Calculated properties

Crystal; Space group; Case; Theory; Result; measured
CdI2-type magnesium bromide; -; Se_Br center, under -0.5% of biaxial strain in the (0001) plane, 1 in 18; HSE06@PBE; "calculated widest band gap in the vicinity of the Fermi level 3.487 eV; calculated energy of the lowest unoccupied state relative to the highest occupied state 1.477 eV; net spin magnetisation per cell 1 Bohr magnetons; maximum spin magnetic moment on a single atom 0.323 Bohr magnetons"; undoped MgBr2 (P-3m1): band gap = 8.2 eV
copper indium gallium oxide (Cu2InGaO4); Pmma; neutral V_Ga center, 32-atom cell; PBE; "calculated widest band gap in the vicinity of the Fermi level 0.282 eV; calculated energy of the lowest unoccupied state relative to the highest occupied state 0.000 eV"; -
lithium chloride (LiCl); Immm; neutral Cl_i center, under +1.6% of biaxial strain in the (110) plane, 32-atom cell; HSE06@PBE; "calculated widest band gap in the vicinity of the Fermi level 4.483 eV; calculated energy of the lowest unoccupied state relative to the highest occupied state 1.917 eV; net spin magnetisation per cell 1 Bohr magnetons; maximum spin magnetic moment on a single atom 0.211 Bohr magnetons"; undoped LiCl (NaCl structure, Fm-3m): band gap = 9.4 eV
CdI2-type hafnium disulfide; -; -; HSE06@PBE; "calculated widest band gap in the vicinity of the Fermi level 1.751 eV; calculated energy of the lowest unoccupied state relative to the highest occupied state 1.751 eV"; band gap = 1.96 eV